Simulation summary

Q: What does DFT (r2SCAN) give for K₂NaInI₄ (P2/m, monoclinic) (+1.5% uniaxial strain along [010])?
A: The average volume per atom is 41.9 A^3/atom.

Task: estimate the optB86b-vdW result for NbIrCo (P63/mmc) (at 8 GPa).
Answer: average volume per atom 13.6 A^3/atom